Calculated properties

Q: What does r2SCAN meta-GGA give for KZr3O2N2 (R-3m)?
A: The mass density is 5.89 g cm⁻³, the atomization energy per atom is 6.47 eV per atom and the N(EF) is 0.311 per eV per atom.

Q: What does r2SCAN+U give for bismuth vanadium oxide (BiVO3) (P21/c)?
A: The calculated min. direct gap is 1.33 eV.